Computed values

crystal & space group & functional & remark & B/G & speed of longitudinal sound waves [km s⁻¹] & sound velocity v_T (shear mode) [km s⁻¹] & average acoustic velocity [km s⁻¹] & characteristic Debye temperature Θ [K] & amorphous limit of the lattice thermal conductivity [W/(m·K)] & experimental value \\
\hline
Pd5AgAs & P4/mmm & r2SCAN meta-GGA & metallic, and in good metals electrons carry most of the heat & 3.27 & 4.51 & 2.10 & 2.36 & 279 & 0.76 & - \\
CsCl-type EuSe & - & r2SCAN+rVV10 & - & 2.52 & 3.31 & 1.68 & 1.89 & 191 & 0.43 & EuSe (NaCl type, Fm-3m): Debye temperature = 232 K (from elastic constants) \\
CrPd6Cu & P4/mmm & r2SCAN meta-GGA & metallic, and in good metals electrons carry most of the heat & 3.07 & 4.78 & 2.28 & 2.56 & 313 & 0.88 & - \\
CsWSbO6 & Ima2 & r2SCAN meta-GGA & - & 1.51 & 5.94 & 3.53 & 3.91 & 468 & 1.2 & - \\